With RPBE//r²SCAN+rVV10, we obtain for the etch step (*O)SiF3 + HCOOH(g) → *OH + SiF3(OCHO)(g) (HCOOH breaking the last Si-O back bond; once the site has reacted with 2 HF) on amorphous SiO2 with a surface OH concentration of 4.1 × 10¹⁴ cm⁻² (Si center with bond distances of 1.56, 1.57 and 1.57 Å to F and 1.60 Å to O before reaction, 1.60 Å bond cleaved, 1.45 nm² simulation cell) (remark: r2SCAN+rVV10 missed its lab check on barriers; a better way to the gas may need less; a higher saddle may lie on the way; one patch of a glass that a learned potential made; one site of one small amorphous model; the saddle covers only a later part of the step; the surface is metastable, as it has a lower form) an overall energy barrier (largest increase from any state to a subsequent one, including desorption) of 0.86 eV.
With BEEF-vdW on rescaled rev-vdW-DF2 geometries, we obtain for outward nitrogen transport at the (110)-oriented molybdenum surface (5.3 nitrogen adatoms per square nanometer (3 per cell), all left on the surface but the most weakly bound, which reaches its best buried site no deeper than 2.15 Å from its best site 2.15 to 4.3 Å down) (remark: not checked against measurements) a ZPE-uncorrected overall barrier of 1.23 eV.
Calculations on the etch step (*Si)2(*SiF)Si• + F2(g) → (*Si)2(*SiF)SiF + F(g) (the dangling bond taking F from F2) on (2×1) Si(100) with F on every dimer atom, one each (simulation cell with a 1.18 nm² cross-section parallel to the surface) with rev-vdW-DF2//r²SCAN+rVV10 (remark: r2SCAN+rVV10 missed its lab check on barriers; no saddle was found; other bonds change too; semilocal DFT tends to lower or remove radicals' barriers; the path was followed in a higher electronic state) yield an overall barrier including desorption (largest rise from any state to a later one) of 3.83 eV.
With RPBE on rescaled rev-vdW-DF2 geometries, we obtain for near-surface diffusion of C deeper into Al/Ni-terminated NiAl(110) (C areal density 1.4 nm⁻², initial state: most stable surface site, final state: most stable subsurface site no deeper than 2.15 Å) (remark: not checked against measurements) a ZPE-uncorrected overall barrier of 0.97 eV.